Calculated properties

Compound & Symmetry & Functional & Pb5Sn3S8–Cd5Sn3S8 mixing energy (Pmm2 endmembers as reference) [meV/atom] \\
\hline
Sn3PbCd4S8 & Pmm2, #25 & r2SCAN & 5.115 \\